First-principles data

Formula  Space group  Method  Remark  Result
Sc5Co2Ni  I4/mcm  r²SCAN  -  local magnetic moment on Co -0.70 μB; local magnetic moment on Ni -0.05 μB
Cr4MgS8  R-3m  r²SCAN  -  electric field gradient V_zz at Mg -0.23 ×10²¹ V/m²; Mg quadrupolar asymmetry parameter η_Q 0.00; Mg quadrupolar coupling magnitude 1.09 MHz; highest nuclear quadrupole resonance frequency of magnesium 0.328 MHz
As2NdNi2  I4/mmm  r²SCAN  -  electric field gradient V_zz at Ni 1.38 ×10²¹ V/m²; Ni quadrupolar asymmetry parameter η_Q 0.00; Ni quadrupolar coupling magnitude 5.40 MHz; highest nuclear quadrupole resonance frequency of nickel 2.70 MHz; electric field gradient V_zz at As 15.4 ×10²¹ V/m²; As quadrupolar asymmetry parameter η_Q 0.00
C3La3Mo  Cmcm  r²SCAN  -  density of states at the Fermi energy 0.27 per eV per atom
LaSbY2  Cmcm  r2SCAN+rVV10  -  bare plasma frequency ω_pl 1.97 eV; Fermi-surface rms average of v_F 2.66 ×10⁵ m/s; ρ·λ 37.1 ×10⁻¹⁶ Ω m²; minimum plasma energy ħω_p 1.28 eV; maximum Drude plasma frequency 2.62 eV; ρλ product along the best axis 22.6 ×10⁻¹⁶ Ω m²
BiI5K2O15  Aem2  r²SCAN  -  electron effective mass along the a axis 1.4 mₑ; electron effective mass m_e* along the c direction 1.6 mₑ; electron effective mass m_e* along the b direction 4.0 mₑ
Ir2In2B  Immm  r²SCAN  -  spectral reflectance R(λ) at 450 nm 32 %; spectral reflectance R(λ) at 550 nm 41 %; spectral reflectance R(λ) at 633 nm 50 %; spectral reflectance R(λ) at 650 nm 51 %
Mn3Co2RhAs3  Amm2  r²SCAN  -  net magnetization 0.91 T; spin polarisation P(E_F) -22 %
La3P4Pt2  C2/m  r²SCAN  -  minimum P–P interatomic distance 2.32 Å; nearest-neighbour Pt–P distance 2.37 Å; nearest-neighbour La–P distance 3.09 Å
LaMg9Ni3  C2/m  r²SCAN  -  volume-normalized absorption cross section of a small nanosphere in water (400–700 nm) 17 μm²/μm³; volume-normalized absorption cross section of a small nanosphere in water (700–1350 nm) 5.1 μm²/μm³
Br8Np2Pb  C2/m  r2SCAN+rVV10  -  hole eff. mass (b direction) 3.0 mₑ; hole eff. mass (11° from [101]) 47 mₑ
KTbP2O7·2H2O  P21/c  HSE06  4f levels left out  theoretical energy band gap 6.9 eV
ClF4NO  I4cm  r2SCAN+rVV10  -  stiffness matrix element C11 42.4 GPa; stiffness matrix element C12 34.0 GPa; stiffness matrix element C13 18.9 GPa; stiffness matrix element C33 24.9 GPa; stiffness matrix element C44 8.0 GPa; stiffness matrix element C66 12.1 GPa
Hf2NbTe2  I4/mmm  r2SCAN+rVV10  -  worst-axis resistivity scaling figure of merit ρ_0 × λ 57.6 ×10⁻¹⁶ Ω m²
Fe4NiIr7  P-3m1  r²SCAN  -  magnetization M 0.1 μB/atom
GaNi7P2  I4/mmm  r²SCAN  -  Ni 3d projected DOS at the Fermi level (states/eV per Ni atom) 0.52; Ga 4s projected DOS at the Fermi level (states/eV per Ga atom) 0.056; Ga 4p projected DOS at the Fermi level (states/eV per Ga atom) 0.15; P 3p projected DOS at the Fermi level (states/eV per P atom) 0.35